DFT results

When orthorhombic In<sub>2</sub>Se<sub>3</sub> (Cmc2<sub>1</sub>) is calculated with r2SCAN+rVV10, the shear modulus G is 12 GPa and the elastic modulus (E) is 32 GPa.
We ran DFT (r2SCAN) on tetragonal TaSiP (P4/nmm) and found that its shear modulus G is 116 GPa and its elastic modulus (E) is 288 GPa.
Experimentally, CrO3 (Ama2) has an optical gap of 2.0 eV (crystalline). When orthorhombic CrO<sub>3</sub> (Ama2) is calculated with an optimally tuned hybrid, the theoretical VBM–CBM gap is 3.82 eV.
We ran r2SCAN+rVV10, against HSE06's band edges on P incorporated on the S sublattice in orthorhombic GaSBr (Pca2<sub>1</sub>) and found that its depth of the defect's deepest level from the nearer band edge is 1.43 eV, its depth of the donor charge transition level from the CBM is 3.02 eV and its E<sub>A</sub> − E<sub>V</sub> of the dopant is 1.43 eV.
We ran r2SCAN+U on triclinic Zn<sub>3</sub>PtW<sub>4</sub>O<sub>16</sub> (P-1) and found that its shear modulus G is 48 GPa and its elastic modulus (E) is 127 GPa.
When a neutral S vacancy in Li7BiS2 (Pnma) (S-rich) is calculated with r2SCAN+rVV10, the defect formation energy is 5.02 eV.
When a (0001)-oriented surface of hexagonal Hf<sub>3</sub>N (P6<sub>3</sub>22) is calculated with DFT (r2SCAN), the specific surface energy is 2.42 J m⁻².
When Pd6Zn2B (Fm-3m) is calculated with DFT (r2SCAN), the net spin moment is 0.00 Bohr magnetons per atom.
We ran hybrid DFT (HSE06) on monoclinic Ba<sub>2</sub>SrBeO<sub>4</sub> (P2<sub>1</sub>/m) and found that its theoretical E<sub>g</sub>^dir is 3.92 eV.
When a (100)-oriented surface of cubic MnFe<sub>3</sub>N (Pm-3m) (slab: large) is calculated with DFT (r2SCAN), the E<sub>ad</sub> of N using r²SCAN is -1.30 eV, the E<sub>ad</sub> of O using r²SCAN is -1.37 eV and the E<sub>ads</sub>(N) − E<sub>ads</sub>(O) (r2SCAN) is 0.07 eV.
We ran DFT (r2SCAN) on hexagonal MnInO<sub>3</sub> (P6<sub>3</sub>cm) and found that its weighted surface energy of the Wulff shape is 1.17 J m⁻² and its particle flatness (Wulff model) is 1.
We ran r2SCAN+U on orthorhombic NaLaCo<sub>2</sub>O<sub>5</sub> (P2<sub>1</sub>2<sub>1</sub>2<sub>1</sub>) and found that its density ρ is 5.25 g cm⁻³ and its energy relative to the most stable decomposition products is 102 meV per atom.